First-principles data

| formula | case | theory | remark | result |
|---|---|---|---|---|
| crystalline SiGe (F-43m) containing 6.25 Sb_Ge impurities per hundred Ge sites (1.5×10²¹ cm⁻³) | ordered alloy, periodically repeated neutral dopants, lattice constants fixed at the undoped r2SCAN values, no SOC | r²SCAN | not checked against measurements | Fermi level above the conduction band edge (undoped host with as many electrons in rigid bands) 0.359 eV; density of states at the Fermi level (undoped host with as many electrons in rigid bands) 6.9e+21 per eV per cm³ |
| amorphous In-Ga-Zn oxide (In:Ga:Zn = 4:1:1) | O atom (bonded to 3 In and 1 Zn; 3.87 Å from the defect) at an O vacancy holding two H (charge +2; as one H on metal and a hydroxyl; the missing O was bonded to 3 In and 1 Ga; nearest metals In at 2.2 Å, In at 2.2 Å, In at 2.3 Å, Ga at 2.4 Å and In at 3.1 Å) | LAK on r2SCAN geometries | such values missed their lab check; a learned potential made the glass | quadrupole coupling C_Q of ¹⁷O 1.41 MHz |
| pseudomorphic Au/Pd(111) | 3 atomic layers | r2SCAN+rVV10 | the slab's magnetism may be an artefact | work function 5.46 eV; shortest distance from the first layer to substrate Pd 2.84 Å; Bader charge per atom of the first layer -0.02 e; magnitude of the top layer's Hirshfeld spin moment per atom 0.00 μB; top layer's d-band centre relative to the Fermi level -3.76 eV |
| SiH2Cl2(a) → SiH2Cl(a) + Cl(a) on the Mo(111) facet | - | optB88-vdW//rev-vdW-DF2 | not checked against measurements | reaction energy (each species adsorbed separately) -2.05 eV |